At the BEEF-vdW on rescaled rev-vdW-DF2 geometries level, a single Ir-for-Ti substitution 0.2 Å under the mixed Si–Ti termination of Ti₅Si₃(0001) (remark: the same calculation in rev-vdW-DF2 missed its lab check on pure metals) shows an E_sub (Ir replacing Ti, solid Ir and Ti as references) of -0.67 eV and an energy change on moving the impurity to this site from an equivalent site 5.1 Å below the surface of -1.03 eV.
At the RPBE on rescaled rev-vdW-DF2 geometries level, Mo(111) with one top-layer Mo atom replaced by In (remark: the same calculation in rev-vdW-DF2 missed its lab check on pure metals) shows a substitution energy E_sub with InH₃ gas minus 3/2 H₂ as the In reservoir and solid Mo as the Mo reservoir of -2.87 eV and an energy change on moving the impurity to this site from an equivalent site 5.2 Å below the surface of -2.72 eV.
At the rev-vdW-DF2 level, substitutional Sb at a site 4.4 Å below the Ru(101̄1) surface (remark: this method missed its lab check on pure metals) shows a substitution energy E_sub with SbH₃ gas minus 3/2 H₂ as the Sb reservoir and solid Ru as the Ru reservoir of -0.50 eV.
At the rev-vdW-DF2 level, the Sc-terminated ScSi(010) surface with one Sc atom at 2.6 Å depth replaced by H (axes c < a < b, H sits at the side of the vacancy, whose formation is included) (remark: this method missed its lab check on pure metals; run without spin, though it may be magnetic) shows a defect formation energy of substitutional H at Sc site, referenced to gaseous ½ H₂ and elemental solid Sc of 2.98 eV and an energy change on moving the impurity to this site from an equivalent site 4.8 Å below the surface of -0.11 eV.